Calculations on the zirconium molybdenum selenide ZrMoSe₄ (C2/m, monoclinic) with optB86b-vdW yield an average DOS within approximately ±0.2 eV of the Fermi level of 0.787 states/eV per atom, a spin polarisation near the Fermi level of 16.07 % and a largest on-site spin moment of 0.694 Bohr magnetons.
Calculations on CsAgAlF6 (C2) with PBEsol yield a lowest optical phonon frequency at Γ (imaginary shown as negative) of 25.87 1/cm.